First-principles data

Compound  Symmetry  Case  Functional  Distance from aluminum to the furthest atom in its first coordination sphere [Å]
Mo3Al  Immm  -  DFT (r2SCAN)  3.177
AlB2N3  Cm  biaxially strained by -2.4% in the (001) plane  rev-vdW-DF2  1.932